Computed values

Hf$_{3}$As$_{2}$ in Pnma
functional: r2SCAN meta-GGA
bulk modulus B: 143 GPa

Ag$_{24}$ReP$_{23}$S$_{24}$ in Cm
functional: r2SCAN meta-GGA
bulk modulus B: 60 GPa

Fe5Ni6Ga in Immm
functional: r2SCAN meta-GGA
bulk modulus B: 185 GPa

MnFe$_{4}$B$_{2}$P in I4/mcm
functional: r2SCAN meta-GGA
bulk modulus B: 191 GPa

PmAg$_{2}$Cd in Fm-3m
functional: r2SCAN meta-GGA
bulk modulus B: 76 GPa

RbInTe in P6$_{3}$mc
functional: r2SCAN+rVV10
bulk modulus B: 18 GPa

Sm$_{3}$Mg$_{7}$Ga$_{4}$ in C2/m
functional: r2SCAN meta-GGA
bulk modulus B: 56 GPa

Hf$_{3}$P in I-4
functional: r2SCAN meta-GGA
bulk modulus B: 143 GPa